Calculated properties

Al1 Ga1 Re2 Si2 in P2<sub>1</sub>/m, monoclinic by HSEsol (remark: doubtful: it includes the strain energy of another functional's geometry) → energy relative to the P4mm order 3.757 meV/atom
Cs$_{2}$Ca$_{2}$PAs in Pmma, orthorhombic by DFT-HSE06 → energy relative to the P4mm order -0.956 meV/atom